[LAK on r2SCAN geometries] a-GaZnO (Ga:Zn = 1:1), Zn atom (bonded to 4 O; 3.61 Å from the defect) at interstitial H (charge -1; as a hydroxyl; nearest metals Ga at 2.3 Å, Zn at 2.5 Å, Zn at 2.8 Å, Zn at 2.9 Å and Zn at 3.0 Å) (remark: such values missed their lab check; a learned potential made the glass; metals trap two of the electrons, and in HSE06 such forms are almost never as stable as charge +1; includes a lasting rearrangement of the glass): quadrupole coupling C_Q of ⁶⁷Zn = 16.4 MHz
[r2SCAN+rVV10] amorphous SiO₂ with 4.1×10¹⁴ OH/cm², reaction [C4H7O2]* + MoO2Cl2 → Cl* + [C4H7O2]MoO2Cl at a full inhibitor layer of butanoic acid (bound by nPrCOOH + OH* → C4H7O2* + H2O; 3.4 per nm²), lateral cell area: 1.45 nm² (remark: not checked against measurements; one patch of a glass that a learned potential made; the slab has a lower form): transition-state energy (relative to the separated reactants) = 1.08 eV, activation barrier (from the adsorbed state) = 1.87 eV, reaction energy (from the separated reactants to the adsorbed products) = -0.49 eV, reaction energy (from the separated reactants to the separated products) = 0.50 eV
[r2SCAN] a-InZnO (In:Zn = 2:1), O atom (bonded to 2 In and 2 Zn; 3.67 Å from the defect) at interstitial H (charge -1; as a hydroxyl; nearest metals Zn at 2.6 Å, In at 2.7 Å, In at 2.8 Å, Zn at 2.9 Å and In at 3.1 Å) (remark: such values missed their lab check; a learned potential made the glass; it may ionize in a larger cell; metals trap two of the electrons, and in HSE06 such forms are almost never as stable as charge +1): quadrupole coupling C_Q of ¹⁷O = -2.86 MHz, field-gradient asymmetry η = 0.78
[r2SCAN+rVV10] acetic acid adsorbed on W(110), with half a layer of O in threefold hollows (2×1), molecular adsorption, coverage 0.88 nm⁻²: shortest bond from adsorbate O to surface W = 2.19 Å, shortest hydrogen bond (O-H···O, from the adsorbate's H to the acceptor) = 1.55 Å, largest change in C-O bond length on adsorption = -0.068 Å, largest change in O-H bond length on adsorption = 0.058 Å, largest change in C-C bond length on adsorption = -0.019 Å
[rev-vdW-DF2] surface step cyclo[CH(SiH₃)CHCHCHCH]* → cyclo[CH(SiH₂)CHCHCHCH]* + H* on the Ru/Si-terminated CsCl-type RuSi(110) surface (remark: it probably has a faster way to split): Si-H distance in the transition state (breaking bond) = 3.17 Å, magnitude of the transition state's imaginary frequency (rigid slab) = 402 cm-1, net Bader charge on the adsorbate in the transition state = -0.28 e, zero-point correction to the forward barrier = -0.07 eV
[ωB97X-D3(BJ)] gaseous Se(NH2)(NEtMe)⁺, doublet, cation of: amido(ethylmethylamido)selenium (remark: the ion is at best metastable): shortest Se-N distance (center to ligand) = 1.779 Å, longest Se-N distance (center to ligand) = 1.794 Å, N-Se-N angle = 100 degrees
[r2SCAN] the 180° domain wall on (11-20) in wurtzite BeO, the armchair inversion boundary (remark: not checked against measurements): wall energy = 245.8 mJ/m², barrier for the whole wall to move one step = 295.1 mJ/m², change in polarization across the wall = 247.8 μC/cm²
[scalar-relativistic PBE0] pair of neutral Sb and I atoms in vacuum, zero of energy at infinitely separated atoms, lowest electronic state obtained (remark: not checked against measurements): interaction energy (0.35 Å apart) = 9763.7 eV, interaction energy (0.4 Å apart) = 6849.1 eV, interaction energy (0.45 Å apart) = 4952.1 eV, interaction energy (0.5 Å apart) = 3663.9 eV, interaction energy (0.6 Å apart) = 2064.8 eV, interaction energy (0.7 Å apart) = 1222.5 eV
[transition-state theory on rev-vdW-DF2//r2SCAN+rVV10] clean TiN(100), reaction [CHO2]* + MoCl5 → Cl* + [CHO2]MoCl4* at a full inhibitor layer of HCOOH (bound by HCOOH → CHO2* + ½ H2; 5.6 per nm²), 10 Pa gas pressure, 1.78 nm² cell (remark: not checked against measurements; each molecule is taken to wait as the bound ion; from a constrained structure, not a true saddle; its electronic state is in doubt; with estimated vibrations): log10 of the reverse rate constant in s⁻¹ (400 °C) = 4.7
[ωB97M-V/SMD//B3LYP-D4] second transition state in the aqueous oxidation of the Si-Si bond of SiH2(SiH3)-SiH3 (a cluster model of silicon) by ClO⁻, 3 further explicit waters, etchant at 1 mol/L, multistep oxidation; at this point: Si-O forms, Si-Si breaks and O-Cl breaks: Si-Si Wiberg bond order (bond to the leaving group) = 0.82, intrinsic atomic orbital charge on the central Si = 0.52 e, intrinsic atomic orbital charge on the leaving Si = 0.32 e
[HSE06 on r2SCAN geometries] amorphous In-Ga-Zn oxide (In:Ga:Zn = 2:1:1), O atom (bonded to 1 In, 1 Ga and 2 Zn; 2.81 Å from the defect) at interstitial H (charge -1; as H on metal; nearest metals In at 1.8 Å, Ga at 2.6 Å, Zn at 2.7 Å, Zn at 2.7 Å and In at 2.7 Å) (remark: such values missed their lab check; a learned potential made the glass; usually not the lowest form at this charge; includes a lasting rearrangement of the glass): quadrupole coupling C_Q of ¹⁷O = 1.91 MHz
[r2SCAN] amorphous InGaZnO_x (In/Ga/Zn molar ratio 5/1/6), O atom (bonded to 2 In and 2 Zn; 3.63 Å from the defect) (the lower in coupling of 2 such) at an O vacancy (charge 0; the missing O was bonded to 2 In and 2 Zn; nearest metals Zn at 1.7 Å, In at 1.8 Å, In at 2.0 Å, Zn at 2.4 Å and Zn at 3.1 Å) (remark: such values missed their lab check; a learned potential made the glass; the sign means little, as η is near 1): quadrupole coupling C_Q of ¹⁷O = 2.10 MHz, field-gradient asymmetry η = 0.96